Computed values

Compound  Space group  Method  Result
monoclinic Ba2 F1 N2  C2/c, #15  DFT (PBEsol)  ΔE_f -1.63 eV/atom
tetragonal Ir5 Ru1  P4/mmm, #123  TASK  DOS within ~0.2 eV of E_F 0.874 states/eV per atom